Crystal	Space group	Functional	Mean atomic volume [A^3/atom]
SrPdCuGa	R3m, rhombohedral	r2SCAN meta-GGA	21.6
C6H8N2O4S	P21/m, monoclinic	r²SCAN+rVV10	9.9
BiSc3N2	P63/mmc	r2SCAN meta-GGA	15.5
ThMn2Ge2	I4/mmm, tetragonal	r2SCAN meta-GGA	18.9
Yb2SnGe2	P4/mbm, tetragonal	r2SCAN meta-GGA	23.2
BiCu2InSe4	I-42m, tetragonal	r²SCAN+rVV10	25.8
CoPd3	P63/mmc, hexagonal	r2SCAN meta-GGA	14.2
SrRh2O4	Pnma, orthorhombic	r2SCAN meta-GGA	11.5
Ba2CuIr3O12	C2/m, monoclinic	r2SCAN meta-GGA	13.4
K5U2O4F9	C2/c	r2SCAN meta-GGA	17.0
C10H13Cl3S2Se	P-1, triclinic	r²SCAN+rVV10	12.2
Pt2Cu5	C2/m, monoclinic	r2SCAN meta-GGA	12.7
Sr2AuSi	P21/m, monoclinic	r2SCAN meta-GGA	29.2
CuHgZrI6	Cm, monoclinic	r²SCAN+rVV10	37.3
Ba2Mg3Ga2	C2/m, monoclinic	r2SCAN meta-GGA	29.8
C15H15F3N2O2S	P-1, triclinic	r²SCAN+rVV10	9.6